Calculated properties

formula, functional, length of the breaking C-N bond in the transition state [angstrom], "imaginary frequency of the transition state (magnitude, rigid slab) [cm-1]", total net Bader charge of the adsorbed species in the TS geometry [e], ΔZPE‡ (forward) [eV]
the reaction CH3NH* → CH3* + NH* on Mo/Si-terminated tetragonal MoSi2(110), rev-vdW-DF2, 1.91, 619, -1.08, -0.13
the reaction CH2CCN* → CH2CC* + N* on Al/Cu-terminated θ-CuAl2(101), rev-vdW-DF2, 1.78, 177, -3.80, -0.08
step CHNH2* → NH2* + CH* on the (001) surface of η2-CuAl (b < c < a) with Al/Cu termination, rev-vdW-DF2, 2.47, 269, -1.89, -0.15